Calculated properties

compound  symmetry  system  method  result
Fe₅Co₄Ge  R3̄m, rhombohedral  (112̄0) surface plane  r²SCAN  work function 4.81 eV
Zr₄CuGe  I422, tetragonal  -  r²SCAN  shear modulus 42 GPa; modulus of elasticity in tension 112 GPa
AlSiCN  P3m1, trigonal  (112̄0) surface plane  r²SCAN  ionization potential (IP) 5.35 eV
Fe₄Pt  I4/m, tetragonal  double counting: fixed, kelvin: 600  r2SCAN+DMFT at 600 K with a fixed double counting, paramagnetic  paramagnetic DMFT band gap 0.0 eV
Zr2Ni2In  P4/mbm  -  PBEsol+DMFT at 600 K with a fixed double counting, paramagnetic  paramagnetic DMFT band gap 0.0 eV; mass renormalisation factor within DMFT 1.08; Sommerfeld coefficient γ per formula unit from DMFT 7.8 mJ/(mol K²); max. local √⟨m_z²⟩ (DMFT) 1.03 μ_B; DMFT long-time local moment along one axis in the paramagnetic state, maximum over sites 0.04 μ_B
BaYAgSe₃  Cmcm, orthorhombic  -  r2SCAN+rVV10  K0 51 GPa
Ba₃Si₆O₉N₄  P3, trigonal  -  diffusion Monte Carlo on cohesion (with LDA's fixed nodes, against r2SCAN)  diffusion Monte Carlo correction to the cohesive energy 0.00 eV/atom
damiaoite (PtIn₂)  -  (111) surface plane  r²SCAN  work function 4.20 eV